Simulation summary

compound, system, functional, remark, result
H_i near the a-HfO2/1L-WSe2 interface, "5.3 Å inside a-HfO2 from interface 1, coordinated by 1 O (q = +1) or 3 Hf (q = -1)", r²SCAN+rVV10, one site in one model; its depth differs with its charge; the same calculation in HSE06 missed its lab check, trap level E_t(+1/-1) measured from E_V of the WSe2 monolayer 1.27 eV
V_Se in the near-interface region of amorphous Al2O3 on a WSe2 monolayer, "distance 1.5 Å from interface 2 into the WSe2 monolayer, site bonded to 3 W atoms", r²SCAN+rVV10, one site in one model; the same calculation in HSE06 missed its lab check, trap level E_t(0/-1) measured from E_V of the WSe2 monolayer 1.04 eV